First-principles data

Task: estimate the transition-state theory on ωB97M-V//r2SCAN+rVV10 result for the reaction [C4H10O3P]* + Ru(tmm)(CO)3 → [C4H10O3P]Ru(tmm)(CO)2* + CO (Ru(tmm)(CO)3 = tricarbonyl(trimethylenemethane)ruthenium) at a full inhibitor layer of butylphosphonic acid (bound by BuPO3H2 + OH* → PC4H10O3* + H2O; 3.4 per nm²) on non-crystalline SiO<sub>2</sub> with 4.1 surface OH groups per square nanometer (1.45 nm² cell, gas at 10 Pa) (remark: not checked against measurements; an unconfirmed saddle; one patch of a glass that a learned potential made; the slab has a lower form; with estimated vibrations).
Answer: Arrhenius activation energy of the reaction from the adsorbed state at 250 °C 1.62 eV, log10[k(250 °C)/s⁻¹] for the adsorbed precursor state reacting -3.7, base-10 logarithm of the reverse rate coefficient in s⁻¹ at 250 °C 5.6 and log10 of the reactive sticking coefficient at 250 °C -15.3

Q: What does optB88-vdW//rev-vdW-DF2 give for the reaction BH3* → BH2* + H* on Ir(111) precovered with 13.6 F per nm² (1.03 nm² cell) (remark: not checked against measurements)?
A: The ΔE<sub>rxn</sub> (species adsorbed separately) is -0.83 eV.

Q: What does rev-vdW-DF2 give for an additional NH on Rh(111) already covered with 7.9 NH/nm² (1.01 nm² cell)?
A: The smallest bond length between N of the adsorbate and Rh of the surface is 1.96 Å and the N–H bond length in the adsorbate is 1.03 Å.

Task: estimate the r2SCAN+rVV10 result for Hf(OtBu)4 adsorbed on bare Cu2O(111) (coverage 0.81 per nm², intact).
Answer: net Bader charge of the adsorbate 0.00 e and change in vacuum level on adsorption -1.01 eV

Task: estimate the r2SCAN+rVV10 result for polar orthorhombic (Pca21) Hf0.5Zr0.5O2 with Ti on 6.25% of the cation sites ((111) film at -2% biaxial strain, one quasi-random Hf15Zr15Ti2O64 cell) (remark: not checked against measurements).
Answer: ⟨ε^S⟩, static relative permittivity 23.2, static dielectric constant perpendicular to the film plane at constant strain 24.8, average ion-clamped dielectric constant ε<sub>∞</sub> 5.04, κ along the long axis a (static, fixed strain) 20.4, clamped static relative permittivity along b 24.8 and polar-axis (c) static dielectric constant, strain-clamped 24.5

Q: What does DD-r2SCAN give for a fluorine atom occupying an oxygen lattice site (FO) in monoclinic HfO<sub>2</sub> (P2<sub>1</sub>/c) (on the O site with 3 Hf neighbours at a mean 2.08 Å, net spin 1 μB at charge 0 and 0 μB at charge -1)?
A: The acceptor ionization energy (-/0) is 6.21 eV and the (-/0) defect level below the bottom of the conduction band is 0.37 eV.

Task: estimate the HSE06+rVV10 on r2SCAN+rVV10 geometries result for isolated Zn atom on free-standing monolayer 1H-MoS<sub>2</sub> containing a tilt grain boundary of misorientation angle 21.8° made of 5- and 7-membered rings with S-S homoelemental bonds (remark: the same calculation in r2SCAN+rVV10 missed its lab check; the saddle is unconfirmed).
Answer: saddle-point energy for passing through, measured from the free-atom limit -0.10 eV and energy at the top of the pass-through path measured from the adatom state on the pristine monolayer 0.11 eV

Q: What does LAK on r2SCAN geometries give for an In atom (neighbours O at 2.11, 2.11, 2.18 and 2.20 Å; H at 1.86 Å; nearest metal Zn at 3.03 Å; 1.86 Å from the defect) at an O vacancy holding one H (charge +1; as H on metal; the missing O was bonded to 2 In and 1 Zn; nearest metals Zn at 1.9 Å, In at 1.9 Å, In at 2.1 Å, Zn at 3.4 Å and Zn at 3.5 Å) in amorphous In-Zn mixed oxide with a molar In-to-Zn ratio of 1:1 (remark: such values missed their lab check, which had only other elements; a learned potential made the glass)?
A: The ¹¹⁵In NQCC (C_Q) is -159 MHz and the quadrupole asymmetry parameter η is 0.47.

Q: What does transition-state theory on r2SCAN+rVV10 give for tetrakis(dimethylamido)hafnium adsorbed on a full inhibitor layer of butylphosphonic acid (bound by BuPO3H2 + OH* → PC4H10O3* + H2O; 4.5 per nm²), less one molecule per cell, on hydroxylated monoclinic ZrO2(-111), with 4.5 bridging OH per nm² (1.33 nm² cell) (remark: not checked against measurements; the reference layer relaxed to a lower form; with estimated vibrations)?
A: The Arrhenius activation energy for molecular desorption (250 °C) is 0.72 eV, the log10 of the prefactor of molecular desorption in s⁻¹ at 250 °C is 19.1, the log10(k<sub>des</sub>/s⁻¹) for molecular desorption at 150 °C is 10.5 and the log10(k<sub>des</sub>/s⁻¹) for molecular desorption at 250 °C is 12.1.

Task: estimate the a collision-limit estimate on ωB97M(2)//PBE0-D3(BJ) result for the gas-phase reaction Si(OH)(OtBu)3 → Si(OtBu)3 + OH (remark: not checked against measurements).
Answer: upper-limit estimate of log10(k<sub>∞</sub> / s⁻¹) at T = 200 °C -45.1, upper-limit estimate of log10(k<sub>∞</sub> / s⁻¹) at T = 300 °C -34.0 and upper-limit estimate of log10(k<sub>∞</sub> / s⁻¹) at T = 400 °C -26.3

Task: estimate the LAK on r2SCAN geometries result for an O atom (bonded to 1 In and 2 Ga at 1.84 to 2.21 Å) in InGaZnO<sub>4</sub> (amorphous) (defect-free, quenched sample 8) (remark: such values missed their lab check; a learned potential made the glass).
Answer: ¹⁷O C_Q 5.82 MHz

Q: What does ωB97M-V/C-PCM//B3LYP-D4 with no outer waters and a literature proton hydration energy give for the reaction [BF<sub>2</sub>(OH)<sub>2</sub>]⁻(aq) ⇌ [BOF<sub>2</sub>(OH)]²⁻(aq) + H⁺(aq) (remark: the same calculation in ωB97M-V/SMD missed its lab check)?
A: The acid dissociation constant (pKa) at 25 °C is 35.3.